crystal, symmetry, system, method, remark, mean phonon-defect scattering rate (0.5 THz) [ns⁻¹], mean phonon-defect scattering rate (1 THz) [ns⁻¹], mean phonon-defect scattering rate (1.5 THz) [ns⁻¹]
indium gallium zinc oxide, "R3m, no. 160", "Ca substituting for Zn (Ca_Zn), ordered model, neutral, 1e20 defects/cm³", r²SCAN + T-matrix and Boltzmann transport, "this method missed its lab check; the real, disordered material conducts heat much less well", 0.040, 0.61, 4.8